Simulation summary

r2SCAN+rVV10 gives an unsupported (011) nanosheet comprising 3 cationic layers of orthorhombic Pbcn-HfO2 (indexed on a 4.9 × 5.7 × 5.2 Å cell, bare) (remark: not checked against measurements; the film left that phase as it relaxed, and what it became depends on the search) a mean surface M–(μ_2-O) bond distance of 1.96 angstrom, an avg. Bader charge of surface O (CN = 2) of -1.24 e, a mean surface M–(μ_3-O) bond distance of 2.09 angstrom, an avg. Bader charge of surface O (CN = 3) of -1.31 e, a mean surface M–(μ_4-O) bond distance of 2.19 angstrom and an avg. Bader charge of surface O (CN = 4) of -1.36 e.